Calculations on the fifth transition state in the aqueous oxidation of the In-P bond of In(OH)2(H2O)-PH2 (a cluster model of InP) by H2O2 (3 further explicit waters, etchant at 1 mol/L, multistep oxidation; at this point: In-P breaks) with ωB97M-V/SMD//B3LYP-D4 yield an In-P WBO (bond to leaving group) of 0.18, a net atomic charge of the indium centre from intrinsic atomic orbitals of 1.53 e and an intrinsic atomic orbital (IAO) charge of the departing phosphorus of 0.59 e.
With ωB97M-V/SMD//B3LYP-D4, we obtain for the second transition state for hydrolysis of the In–P bond in the InP cluster model In(OH)2(H2O)-PH2 in water (2 further explicit waters, in pure water, hydrolysis; at this point: In-P breaks) an In-P WBO (bond to leaving group) of 0.16.